1. thermal atomic layer deposition of Rh on Rh(111) from Rh(CH2CHCH2)3 and NH3, with Rh(CH2CHCH2)3 dosed first, doses: 10 Pa for 2 s then 100 Pa for 10 s, with 5 s purges: a mean-field microkinetic model on rev-vdW-DF2 (worse than guessing on published processes) (remark: this model missed its lab check; the model has no sink for the precursor's carbon, so any that stays limits growth; no growth of Rh, with solid C favoured; that may be false, as this functional puts deposition too far uphill) net areal density of Rh atoms added per cycle at 100 °C 0.00 atoms/nm², net areal density of Rh atoms added per cycle at 200 °C 0.00 atoms/nm², net areal density of Rh atoms added per cycle at 300 °C 0.13 atoms/nm²
2. thermal ALD of RhSi on Si-terminated MnP-type RhSi(011) (axes b < a < c) from Rh(acac)3, then SiH2Cl2, doses: 10 Pa for 2 s then 100 Pa for 10 s, with 5 s purges, acac: acetylacetonate: a mean-field microkinetic model on optB88-vdW//rev-vdW-DF2 (worse than guessing on published processes) (remark: this model missed its lab check; growth from the precursor alone may be false; the model has no sink for the precursor's carbon, so any that stays limits growth; some by-products' volatility is assumed; no growth of RhSi, with solid C favoured; that may be false, as this functional puts deposition too far uphill; not yet steady) net areal density of Rh atoms added per cycle at 200 °C 0.00 atoms/nm², net areal density of Si atoms added per cycle at 200 °C 0.00 atoms/nm²